Computed values

* ScTaGaAl (Pmm2, orthorhombic): DFT-PBEsol lattice parameter a 2.909 Å, cell length b 4.017 Å, cell parameter along the c axis 5.845 Å, theoretical density 7.843 g/cm^3, mean NN distance 2.801 Å, min. internuclear distance 2.737 Å
* AlPb2TaO6 (Pmm2, orthorhombic), O-site F (site 4 of 5), doped with 8.33% fluorine: mBJ (remark: doubtful) net μ_spin per cell 0.083 Bohr magnetons, largest on-site spin moment 0.014 Bohr magnetons
* Zn3SSe2 (Cmc21, orthorhombic), (100) facet, film 17.6 angstroms in thickness: revPBE electron affinity 3.37 eV
* BaIn4Si3 (P4/mmm, tetragonal): LAK electronic DOS in a window of about ±0.4 eV centered on the Fermi energy 0.424 states/eV per atom
* beta-BeO, (001) facet, film 12.1 angstroms in thickness: PBE+D3 calculated band gap 5.49 eV [observed: bulk BeO (P63mc): band gap 10.59 eV (ground-state structure, not zinc-blende; at Γ)]
* ZnN2H4Se (P21, monoclinic), neutral N-on-Se antisite, 32 atoms/cell: DFT-PBEsol net μ_spin per cell 1 Bohr magnetons, largest on-site spin moment 0.581 Bohr magnetons
* rock-salt ScC (Fm-3m), (001) surface, 9.3 Å film: DFT-r2SCAN E_surf 1.46 J/m^2
* NbO2 (I41/a, tetragonal): DFT-PBEsol formation energy -2.68 eV/atom [observed: NbO2 (deformed rutile, I41/a): formation enthalpy -190.4 kcal/mol (298.15 K, third-law analysis of data at 1673-1823 K, H2 reduction equilibrium)]